First-principles data

Compound, Symmetry, Theory, Computed band gap [eV], experimental value
Na2LiAlH6, Fm-3m, DFT (PBEsol), 2.49, -
N₆Sc₅Y, P3̄m1, hybrid DFT (HSE06), 0.89, -
marcasite-type FeSe2, Pnnm, DFT (PBEsol), 0.31, band gap = 1.0 eV (orthorhombic)
half-Heusler ZrCoSb, F-43m, DFT (PBEsol), 1.07, -